GaS2 (gallium sulfide) [No. 2], freestanding sheet, number of layers: 2
functional: HSE06+D3
average nearest-neighbour interatomic distance: 2.206 Å
height difference Δz between the highest and lowest atoms: 7.955 Å
mean layer spacing: 5.219 Å

WNiAl2 [Fm-3m], Mn substituting for Ni, 12.5% Mn
functional: SCAN+rVV10
remark: doubtful
M_tot per cell: 3.757 μB

intermetallic V5Co [No. 65], neutral C_i, 36-atom host supercell
functional: BEEF-vdW
density of states within about 0.4 eV of the Fermi energy: 1.103 states/eV per atom

Cu2GeSeTe2 [Imm2], (100) surface, 4.2 Å film
functional: HSE12s
calculated band gap E_g: 1.5 eV

intermetallic La3YIn4 [No. 123], Ag_In (8-fold site), 1 out of 16
functional: GGA-PBEsol
density of states within about 0.4 eV of the Fermi energy: 0.765 states/eV per atom

Fe3AlSi2 (iron aluminum silicide) [No. 123], (110)-oriented surface, 3.9 Å thick film
functional: HSE12s
calculated band gap E_g: 0.0 eV

intermetallic Co2Al3(001) slab [No. 139], 14.1 Å thick film
functional: HSE
magnetic moment: 0.3 μB/atom

intermetallic Ba2Pt3PdZn4 [No. 115], neutral V_Zn (site 2 of 3), supercell size: 30 atoms, reference: pure elements
functional: r2SCAN+SOC
remark: doubtful: it includes the strain energy of another functional's geometry
defect formation energy: 1.4 eV